ωB97M-V//r2SCAN+rVV10 run on a-SiO₂ surface, OH coverage 4.1 nm⁻², etch step (*O)SiF3 + HF(g) → *OH + SiF4(g) (HF breaking the last Si-O back bond, with a neighbouring group of the surface as the proton's relay; once the site has reacted with 2 HF), four-coordinate silicon site, initial bond distances 1.56, 1.57 and 1.57 Å to fluorine and 1.60 Å to oxygen, 1.45 nm² cell (remark: r2SCAN+rVV10 missed its lab check on barriers; a lower path may exist; one patch of a glass that a learned potential made; one site of one small amorphous model; the surface is metastable, as it has a lower form) finished: intrinsic activation energy (relative to the adsorbed reactant) = 0.91 eV, transition-state energy vs. reactants at infinite separation = 0.33 eV, E_TS − E_products(ads) = 0.79 eV
HSE06-D3(BJ)//r2SCAN+rVV10 with a CCSD(T) cluster correction run on otherwise H-covered Si(110), reaction Cl* + H* → HCl(g) (recombinative desorption) at two bonded surface atoms (Si-Cl and Si-H), 1.25 nm² cell (remark: r2SCAN+rVV10 missed its lab check on barriers) finished: activation barrier = 2.89 eV, barrier for the back reaction of the adsorbed products = 0.05 eV, max(E_j − E_i) over all states i and later states j of the reaction path, including the desorbed state = 3.07 eV